Computed values

ScGaAlN3 (P3m1), S substituting for N (site 1 of 6), 16.7% S by GGA-PBE → cell parameter a 3.357 Å, unit-cell edge length c 16.84 Å, mean distance between the dopant and its 4 nearest neighbours 2.382 Å, relative change in volume per atom 11.06 %
InAlNSb (No. 156) by GGA-PBEsol → cell parameter a 3.877 Å, unit-cell edge length c 6.567 Å